With r²SCAN + transition-state theory, we obtain for oxygen vacancy in amorphous InGaZnO₄ (cooling rate 270 K/ps) (168-atom supercell, sample 1) (remark: a learned potential made the glass; not checked against measurements; corrected for the glass's own relaxation) a log10 of the defect's diffusivity in cm²/s (at 100 °C, Fermi level at the conduction band minimum, with trapping at charge 0) of -20.7, a log10 of the defect's diffusivity in cm²/s (at 200 °C, Fermi level at the conduction band minimum, with trapping at charge 0) of -16.6, a log10 of the defect's diffusivity in cm²/s (at 300 °C, Fermi level at the conduction band minimum, with trapping at charge 0) of -13.9 and a log10 of the defect's diffusivity in cm²/s (at 400 °C, Fermi level at the conduction band minimum, with trapping at charge 0) of -12.0.